DFT results

## ZrHfO₄ (#7), La(Hf)-Al(Hf) pair, compositionally ordered alloy
PBE0 results
remark: the host may rearrange around Al_Hf–La_Hf(0)
pairing energy (positive = bound) for (Al(Hf)-La(Hf)) (q = 0) formed from Al(Hf) (q = 0) + La(Hf) (q = 0): 1.60 eV

## m-HfO₂, Sc(Hf)-Mg(Hf) pair
DFT-HSE06 results
remark: the host may rearrange around Mg_Hf–Sc_Hf(+1); the host may rearrange around Mg_Hf(+1)
pairing energy (positive = bound) for (Mg(Hf)-Sc(Hf)) (q = +1) formed from Mg(Hf) (q = +1) + Sc(Hf) (q = 0): 0.57 eV

## theta-Al₂O₃, N(O)-Mg(Al) pair
DFT-HSE06 results
pairing energy (positive = bound) for (Mg(Al)-N(O)) (q = +2) formed from Mg(Al) (q = 0) + N(O) (q = +2): 1.41 eV
pairing energy (positive = bound) for (Mg(Al)-N(O)) (q = +1) formed from Mg(Al) (q = -1) + N(O) (q = +2): 1.29 eV
pairing energy (positive = bound) for (Mg(Al)-N(O)) (q = 0) formed from Mg(Al) (q = -1) + N(O) (q = +1): 0.33 eV
pairing energy (positive = bound) for (Mg(Al)-N(O)) (q = -1) formed from Mg(Al) (q = -1) + N(O) (q = 0): -0.29 eV
pairing energy (positive = bound) for (Mg(Al)-N(O)) (q = -2) formed from Mg(Al) (q = -1) + N(O) (q = -1): -1.04 eV

## m-ZrO₂, Ta(Zr)-C(O) pair
PBE0 results
remark: the host may rearrange around C_O–Ta_Zr(+7); C_O–Ta_Zr(+7) may not be converged; C_O(+6) may not be converged
pairing energy (positive = bound) for (C(O)-Ta(Zr)) (q = +7) formed from C(O) (q = +6) + Ta(Zr) (q = +1): -1.01 eV

## 4H-SiC, V(Si)-As(Si) pair
DFT-r2SCAN results
remark: As_Si–v_Si(+1) can rearrange into a lower defect; As_Si–v_Si can rearrange into a lower defect; v_Si can rearrange into a lower defect
pairing energy (positive = bound) for (As(Si)-V(Si)) (q = +1) formed from As(Si) (q = +1) + V(Si) (q = 0): 0.03 eV

## α-quartz SiO₂ (#154), P(Si)-Mg(Si) pair
DFT-HSE06 results
pairing energy (positive = bound) for (Mg(Si)-P(Si)) (q = 0) formed from Mg(Si) (q = -1) + P(Si) (q = +1): 1.91 eV
pairing energy (positive = bound) for (Mg(Si)-P(Si)) (q = -1) formed from Mg(Si) (q = -2) + P(Si) (q = +1): 2.74 eV

## β-Ga₂O₃, Sn(Ga)-Li(Ga) pair
PBE0 results
pairing energy (positive = bound) for (Li(Ga)-Sn(Ga)) (q = +2) formed from Li(Ga) (q = +1) + Sn(Ga) (q = +1): -0.06 eV
pairing energy (positive = bound) for (Li(Ga)-Sn(Ga)) (q = +1) formed from Li(Ga) (q = 0) + Sn(Ga) (q = +1): 0.20 eV
pairing energy (positive = bound) for (Li(Ga)-Sn(Ga)) (q = 0) formed from Li(Ga) (q = -1) + Sn(Ga) (q = +1): 0.55 eV
pairing energy (positive = bound) for (Li(Ga)-Sn(Ga)) (q = -1) formed from Li(Ga) (q = -2) + Sn(Ga) (q = +1): 0.98 eV

## zinc-blende GaAs (F-43m), Ga on As's site next to Ga on As's site
DFT-r2SCAN results
pairing energy (positive = bound) for (Ga(As)-Ga(As)) (q = +1) formed from Ga(As) (q = 0) + Ga(As) (q = +1): 0.63 eV
pairing energy (positive = bound) for (Ga(As)-Ga(As)) (q = 0) formed from Ga(As) (q = 0) + Ga(As) (q = 0): 0.69 eV
pairing energy (positive = bound) for (Ga(As)-Ga(As)) (q = -1) formed from Ga(As) (q = -1) + Ga(As) (q = 0): 0.73 eV
pairing energy (positive = bound) for (Ga(As)-Ga(As)) (q = -2) formed from Ga(As) (q = -1) + Ga(As) (q = -1): 0.57 eV